Pd2Ti (#139), Sn-for-Ti substitution, substitution level 1/9
functional: optB88-vdW
remark: doubtful: it includes the strain energy of another functional's geometry
energy of substitution: 1.11 eV

Sc5As4S (#87), Sb-for-As substitution, substitution level 1/16
functional: optB88-vdW
remark: doubtful: it includes the strain energy of another functional's geometry
energy of substitution: 1.35 eV

silicon carbide (#156), Re-for-Si substitution (site 1 of 5), substitution level 1/20
functional: GGA-PBEsol
energy of substitution: 4.84 eV

Ti2Ag (I4/mmm), Ca substituting for Ti, 1 in 18
functional: PET-OMAD-S (machine-learned potential)
energy of substitution: 1.63 eV